{"formula": "Mg₄As₂O₉", "sg": "P-3", "case": "ordered, space group P-3, 67% unlike pairs", "xc": "optB86b-vdW", "remark": "doubtful: it includes the strain energy of another functional's geometry", "total energy minus that of the P-3c1 configuration in which 50% of pairs are unlike [meV atom⁻¹]": 54.14}